tetragonal Ti5In2Bi (space group I4/mmm) | PET-OMat-S (machine-learned potential) (remark: without LO-TO splitting) | maximum zone-center phonon frequency (no LO-TO splitting) 233 cm^-1
Mg6AgAl (space group I4/mmm) | GGA-PBEsol (remark: without LO-TO splitting) | maximum zone-center phonon frequency (no LO-TO splitting) 269 cm^-1
Fe2Pd3Au (space group P4/mmm) | PET-OMat-S (machine-learned potential) (remark: without LO-TO splitting) | maximum zone-center phonon frequency (no LO-TO splitting) 235 cm^-1
orthorhombic MgCdZnSe3 (space group Imm2) | PET-OMat-S (machine-learned potential) (remark: without LO-TO splitting) | maximum zone-center phonon frequency (no LO-TO splitting) 295 cm^-1
hexagonal YCu3Ga2 (space group P63/mmc) | PET-OMAD-S (machine-learned potential) (remark: without LO-TO splitting) | maximum zone-center phonon frequency (no LO-TO splitting) 239 cm^-1
monoclinic Au3GaSn (space group P21/m) | MACE-MPA-0 (machine-learned potential) (remark: without LO-TO splitting) | maximum zone-center phonon frequency (no LO-TO splitting) 143 cm^-1
hexagonal VAl5 (space group P6322) | MACE-MPA-0 (machine-learned potential) (remark: without LO-TO splitting) | maximum zone-center phonon frequency (no LO-TO splitting) 301 cm^-1
trigonal HgZn3STe3 (space group P3m1) | SevenNet-0 (machine-learned potential) (remark: without LO-TO splitting) | maximum zone-center phonon frequency (no LO-TO splitting) 265 cm^-1